We ran DFT-r2SCAN on SrMg(TeO3)2 [Pnma] and found that its electronic contribution to the dielectric constant from r2SCAN is 3.20.
When the (11-21) surface of MoAl2 [P6222] is calculated with DFT-r2SCAN, the workfunction is 4.5 eV.
We ran DFT-r2SCAN on Hf$_4$GaGe$_3$Te$_4$ [P$\bar{4}$2m] and found that its line resistivity at 8 nm linewidth and 300 K (square cross-section, r2SCAN) is 21.6 uOhm cm.
When BeZn$_2$S$_3$ [P$\bar{4}$m2] (bands: hse06, direction: fastest, kelvin: 300, field: 100, length: 50) is calculated with ensemble Monte Carlo (on r2SCAN's valleys corrected by HSE06), the electron v$_d$,max is 1.62 10⁷ cm/s, the electric field to reach 90% of the maximum electron drift velocity is 100 kV/cm, the drop in electron drift velocity from its peak to its value at twice the peak field is 18 %, the electron drift velocity v$_d$ at E = 100 kV/cm is 1.43 10⁷ cm/s, the mean electron energy ⟨E⟩ (F = 100 kV/cm) is 0.112 eV and the average electron transit velocity for the first 50 nm traveled in a 100 kV/cm field is 1.35 10⁷ cm/s.
We ran r2SCAN+U on Pt$_2$NiMgO$_6$ [R3] (temperature: 300) (remark: without scattering by spins) and found that its largest eigenvalue of κ$_{lat}$ (r2SCAN+U, phonon BTE, T = 300 K) is 41.07 W/(m·K), its average κ$_L$ at 300 K without isotope scattering (r2SCAN+U, phonon BTE) is 38.37 W/(m·K), its BTE-calculated LTC along the a axis at 300 K using r2SCAN+U is 36.19 W/(m·K), its lattice thermal conductivity along the b axis at 300 K (BTE, r2SCAN+U) is 36.19 W/(m·K) and its c-axis lattice thermal conductivity at 300 K from the Boltzmann transport equation with r2SCAN+U is 41.07 W/(m·K).
When Bi8TiF6 [P1] is calculated with DFT-r2SCAN, the theoretical density is 7.76 g cm⁻³, the energy relative to competing phases is 75 meV atom⁻¹ and the atomization energy per atom is 3.49 eV atom⁻¹.
We ran r2SCAN+rVV10 on Mg$_3$Rb$_2$Te$_4$ [C222] and found that its calculated band gap is 2.6 eV.
When Nb$_4$MgLi$_2$O$_8$ [P2/m] is calculated with DFT-r2SCAN, the K$_0$ is 167 GPa.